Computed values

Task: estimate the r2SCAN+rVV10 result for MnSbO4 (space group #65).
Answer: electron effective mass 6.80 m_e

Task: estimate the r2SCAN+rVV10 result for Sn2SrSe3 (space group #164).
Answer: electron effective mass 0.23 m_e

Task: estimate the r2SCAN+D4 result for NbTe4I (space group P-1).
Answer: electron effective mass 0.80 m_e

Q: What does r2SCAN+rVV10 give for NbGaSr2O6 (space group #139)?
A: The electron effective mass is 1.45 m_e.

Q: What does DFT (PBE) give for InYBaTe3 (space group #44)?
A: The electron effective mass is 0.63 m_e.

Q: What does r2SCAN+rVV10 give for AuLiI4 (space group #14)?
A: The electron effective mass is 0.75 m_e.

Q: What does r2SCAN meta-GGA give for chalcopyrite ZnGeAs2 (space group #122)?
A: The electron effective mass is 0.05 m_e.

Task: estimate the r2SCAN meta-GGA result for BaLaFeO4 (space group I4mm).
Answer: electron effective mass 24.45 m_e

Task: estimate the r2SCAN meta-GGA result for GaInSrO4 (space group #82).
Answer: electron effective mass 0.38 m_e

Q: What does r2SCAN+rVV10 give for Ga2FeTe4 (space group #82)?
A: The electron effective mass is 1.40 m_e.

Task: estimate the r2SCAN meta-GGA result for SnGeI4 (space group P2/c).
Answer: electron effective mass 0.35 m_e

Task: estimate the r2SCAN meta-GGA result for MnMgSeS (space group #25).
Answer: electron effective mass 0.79 m_e

Q: What does r2SCAN meta-GGA give for TiRb4O4 (space group #82)?
A: The electron effective mass is 0.64 m_e.

Q: What does r2SCAN meta-GGA give for CaY2H4O2 (space group Imm2)?
A: The electron effective mass is 0.60 m_e.

Q: What does r2SCAN+rVV10 give for BaPbS2 (space group Pm)?
A: The electron effective mass is 0.30 m_e.

Task: estimate the r2SCAN meta-GGA result for CuKO (space group #139).
Answer: electron effective mass 0.65 m_e

Q: What does r2SCAN meta-GGA give for AuLa4O4I3 (space group #38)?
A: The electron effective mass is 0.89 m_e.

Task: estimate the r2SCAN+rVV10 result for BaAg2GeSe4 (space group I222).
Answer: electron effective mass 0.44 m_e

Task: estimate the r2SCAN meta-GGA result for 2H-WSeS (space group P63mc).
Answer: electron effective mass 0.53 m_e

Q: What does r2SCAN meta-GGA give for tetragonal ZrSrO3?
A: The electron effective mass is 0.70 m_e.

Task: estimate the r2SCAN meta-GGA result for BaPtV2O8 (space group C2/m).
Answer: electron effective mass 1.82 m_e

Task: estimate the r2SCAN+D4 result for HfSe3 (space group #11).
Answer: electron effective mass 0.40 m_e

Q: What does r2SCAN meta-GGA give for ZnSr2TeO6 (space group #87)?
A: The electron effective mass is 0.35 m_e.

Task: estimate the r2SCAN meta-GGA result for BiLiTe2 (space group #166).
Answer: electron effective mass 0.27 m_e

Task: estimate the r2SCAN meta-GGA result for Pb2K2Ge2O7 (space group #147).
Answer: electron effective mass 0.60 m_e

Q: What does r2SCAN+rVV10 give for PtSe2 (space group P63mc)?
A: The electron effective mass is 0.23 m_e.

Q: What does r2SCAN+rVV10 give for Ga5Cd2As5I4 (space group #44)?
A: The electron effective mass is 0.14 m_e.

Task: estimate the r2SCAN meta-GGA result for delafossite ScCuO2 (space group #166).
Answer: electron effective mass 0.75 m_e

Task: estimate the r2SCAN+rVV10 result for SnHfS3 (space group #62).
Answer: electron effective mass 0.70 m_e

Task: estimate the r2SCAN meta-GGA result for Bi2TlRbS4 (space group #5).
Answer: electron effective mass 0.47 m_e

Q: What does r2SCAN+rVV10 give for CuLu2LiTe4 (space group #11)?
A: The electron effective mass is 0.50 m_e.

Q: What does r2SCAN+D4 give for BiCdO2Br (space group Cmcm)?
A: The electron effective mass is 0.54 m_e.